Calculated properties

GGA-PBE gives a neutral N vacancy (next to 1 In and 5 Sc) in ScInN2 in P4/nmm (32-atom cell, from the pure elements) (remark: doubtful: it includes the strain energy of another functional's geometry) an E_f of 3.0 eV.
optB88-vdW gives H_i (q = 0) in trigonal WNbS3Se in P3m1, No. 156 (24-site supercell) a DOS within ~0.4 eV of EF of 0.280 states/eV per atom.
GGA-PBE predicts that a (001)-oriented B1 scandium monoantimonide surface (film thickness 17.6 Å) has an average nearest-neighbor distance of 2.909 Å, a separation of the film's two opposite outermost atomic planes of 14.99 Å and a separation of the closest pair of atoms of 2.844 Å.
HSEsol predicts that rhombohedral In7As6Sb in R3m, No. 160 has a calculated HOMO-LUMO gap of 0.000 eV.
EAM (force field) gives a (010)-oriented orthorhombic W5Mo surface in Cmmm, No. 65 (film thickness 13.5 Å) a surface energy of 2.6 J/m².
revTPSS predicts that a (11-20)-oriented ferroelectric LN surface in R3c, No. 161 (film thickness 10.3 Å) has an electron affinity of 3.7 eV. Experimentally, LiNbO3 (R3c) has an electron affinity of 1.5 eV.
SCAN gives In5AlN4As2 in Cm a DOS within ~0.4 eV of EF of 0.080 states/eV per atom.
PET-OMat-S (machine-learned potential) gives tetragonal Hf3Ge2 in P4/mbm, No. 127 a cell volume per atom of 19 A^3/atom.
GGA-PBE gives WMoGe2Si2 in Cmmm a ΔEf of -0.2 eV/atom.
MACE-MPA-0 (machine-learned potential) gives a (010)-oriented orthorhombic dinickel silicide surface (film thickness 7.4 Å) a surface energy of 2.1 J/m².
PET-OMAD-S (machine-learned potential) predicts that the (010) surface of SnIn in C2/m (6.7 Å film) has a surface energy of 0.4 J/m².
GGA-PBE predicts that orthorhombic NbTaY2O8 in C222, No. 21 has a ΔEf of -3.2 eV/atom.
HSE06 predicts that a (110)-oriented rock-salt tin(II) selenide surface in Fm-3m, No. 225 (film thickness 6.4 Å) has an electron work function of 4.1 eV. Experiment gives SnSe (Pnma) a work function of 3.9 eV.
HSE06@PBE predicts that the (11-20) surface of GaBAsSb in R3m (7.6 Å film) has a calculated electronic band gap of 1.1 eV.
GGA-PBEsol predicts that a (111)-oriented diamond-cubic germanium surface in Fd-3m, No. 227 (H-terminated 6.6 Å slab) has an ionisation energy of 4.6 eV.
GGA-PBE predicts that a (10-10)-oriented rhombohedral NbVC2 surface in R-3m, No. 166 (film thickness 5.3 Å) has a DOS within ~0.2 eV of EF of 0.503 states/eV per atom.